| Compound | Space group | Case | Method | Theoretical band gap [eV] |
|---|---|---|---|---|
| tetragonal ordered Hf0.5Zr0.5ScGa2Sb2 | #107 | - | HSE | 0.0 |
| LaPdGeP | P4/nmm | - | optPBE-vdW | 0.0 |
| trigonal VTi2SiC4 | #156 | under uniaxial strain of -1% in the [11-20] direction | r²SCAN+rVV10 | 0.0 |
| hexagonal Na3Ca3AsSb2 | #189 | - | RS-DDH | 1.9 |